First-principles data

zinc-blende GaAs (F-43m), Se on As's site next to interstitial H | hybrid DFT (HSE06) | transition level above valence band (+2/0): 0.32 eV | transition level below conduction band (+2/0): 1.02 eV
trigonal BiB2O4F (P3_2), (0001) facet, O-terminated, with 2 O beneath, from the bulk band edges | hybrid DFT (HSE06) | electron affinity: 1.39 eV
α-quartz SiO2, defect pair of substitutional C on the Si site and a K interstitial | DFT (r2SCAN) | binding energy (positive if they attract) (C_Si(+1) + K_i(+1) → C_Si–K_i(+2)): 0.16 eV | binding energy (positive if they attract) (C_Si(0) + K_i(+1) → C_Si–K_i(+1)): 0.28 eV | binding energy (positive if they attract) (C_Si(0) + K_i(0) → C_Si–K_i(0)): 2.46 eV
tetragonal Mg2K2AsP (P4mm), missing K atom, site at 0 0 0, multiplicity 1, Wyckoff letter a | hybrid DFT (HSE06) | transition level above valence band (0/-1): 0.15 eV | transition level below conduction band (0/-1): 2.12 eV
monoclinic TaTmSr2O6 (P2_1/c), (001) facet, terminated by 2 O, with TmTa beneath, from the bulk band edges | DFT (r2SCAN) (remark: 4f levels left out) | ionization energy: 6.05 eV
CdSb-type ZnSb, substitutional Sn on the Sb site, at the chemical potential limit most favorable to the defect | r2SCAN with HSE06 band edges | formation energy with Fermi level at valence band top (charge 0): 0.61 eV | formation energy with Fermi level at valence band top (charge -1): 0.62 eV
orthorhombic Hg2MgTe3 (Cmc2_1), (110) facet, MgHgTe2-terminated, with MgHgTe2 beneath, from the bulk band edges | hybrid DFT (HSE06) | electron affinity: 4.47 eV
hexagonal Ga2AuCuO4 (P-6m2), substitutional Cr on the Cu site | r2SCAN with HSE06 band edges | unpaired electrons (charge +1): 4 | unpaired electrons (charge 0): 5
monoclinic CsSbSe2 (P2_1/c), (100) facet, Sb-terminated, with Se beneath, from the bulk band edges | r2SCAN+rVV10 | ionization energy: 4.69 eV
C-type Y2O3, defect pair of substitutional Al on the Y site and a native O interstitial | hybrid DFT (HSE06) | net spin moment (charge +2): 0 μB | net spin moment (charge 0): 0 μB | net spin moment (charge -2): 0 μB
orthorhombic BPS4 (I222), substitutional As on the S site | r2SCAN+rVV10 with HSE06 band edges | zero phonon line (hole capture at charge -1): 2.14 eV | relaxation energy (hole capture at charge -1): 0.31 eV | mean phonon energy (hole capture at charge -1): 56 meV | classical barrier to nonradiative capture (hole capture at charge -1): 2.70 eV | emission peak if radiative (hole capture at charge -1): 1.83 eV | emission width at 300 K (hole capture at charge -1): 0.35 eV
SrCu3O4 (Cmmm), (111) surface, ending in O over Cu, O and SrCu, from the bulk band edges | DFT (r2SCAN) | ionization energy: 4.60 eV
Heusler AlTaNi2, (110) facet, AlTaNi2-terminated, with AlTaNi2 beneath | DFT (r2SCAN) | tensile surface stress averaged over directions: 3.2 N/m
m-HfO2, defect pair of substitutional C on the O site and substitutional Ta on the Hf site | PBE0 (remark: the host may rearrange around C_O–Ta_Hf(+5); C_O–Ta_Hf(+5) may not be converged) | binding energy (positive if they attract) (C_O(+4) + Ta_Hf(+1) → C_O–Ta_Hf(+5)): -0.86 eV
monoclinic ZrHfO4 (Pc), defect pair of substitutional Ga on the Hf site and substitutional Sr on the Hf site, ordered arrangement of the alloy atoms | hybrid DFT (HSE06) (remark: the host may rearrange around Ga_Hf–Sr_Hf(0); the host may rearrange around Ga_Hf–Sr_Hf(-1)) | transition level above valence band (0/-1): 0.73 eV | transition level below conduction band (0/-1): 4.85 eV
Bi2O3 (P21/c), O vacancy, site 4e at 0.22 0.56 0.57 | hybrid DFT (HSE06) | transition level above valence band (+2/0): 2.12 eV | transition level below conduction band (+2/0): 1.22 eV | transition level above valence band (0/-2): 2.58 eV | transition level below conduction band (0/-2): 0.75 eV